First-principles data

[r²SCAN] BeZn2S2Te in Imm2: unit-cell parameter a = 3.853 Å, unit-cell parameter b = 3.890 Å, c lattice constant = 16.42 Å, density ρ = 4.473 g cm⁻³, mean nearest-neighbour distance = 2.313 Å, smallest interatomic separation = 2.214 Å
[GGA-PBEsol] In3GaSe4 in I-42m, No. 121: unit-cell parameter a = 7.915 Å, c lattice constant = 6.524 Å, density ρ = 5.932 g cm⁻³, mean nearest-neighbour distance = 2.671 Å, average distance between Ga and its 4 nearest neighbours = 2.446 Å
[GGA-PBEsol] tetragonal rutile VO2: unit-cell parameter a = 4.538 Å, c lattice constant = 2.804 Å, density ρ = 4.769 g cm⁻³, mean nearest-neighbour distance = 1.905 Å, smallest interatomic separation = 1.905 Å; vs observed: a = 4.54 Å (rutile, X-ray diffraction), density = 4.65 g/cm³ (C4 (rutile type))
[GGA-PBEsol] CoF2 in P42/mnm: unit-cell parameter a = 4.606 Å, c lattice constant = 3.181 Å, density ρ = 4.769 g cm⁻³, mean nearest-neighbour distance = 1.974 Å, smallest interatomic separation = 1.974 Å; vs observed: a = 4.7, c = 3.19 Å (rutile), density = 4.43 g/cm³